m-ZrO2, point defect Fe(Zr), charge -2, spin 2, about C1 symmetry, nucleus: Zr with 7 O at 1.96 to 2.34 Å, 3.87 Å from the atom with the most spin by DD-PBE0 on HSE06 geometries (remark: hardly checked against measurements for such a metal; the isotropic part is numerically unsure by about 3 MHz; the isotropic part lacks core polarization) => a_iso(⁹¹Zr) -1.73 MHz